Computed values

Compound; Case; Method; Remark; C_Q (e²qQ/h) of ⁶⁷Zn [MHz]
amorphous form of InGaZnO₄; "Zn atom (bonded to 5 O; to 4 O without the defect; 2.58 Å from the defect) at interstitial H (charge -1; as a hydroxyl; nearest metals Ga at 2.4 Å, Ga at 2.4 Å, Zn at 2.6 Å, Zn at 3.1 Å and Zn at 3.1 Å)"; LAK on r2SCAN geometries; "such values missed their lab check; a learned potential made the glass; metals trap two of the electrons, and in HSE06 such forms are almost never as stable as charge +1; includes a lasting rearrangement of the glass"; 12.8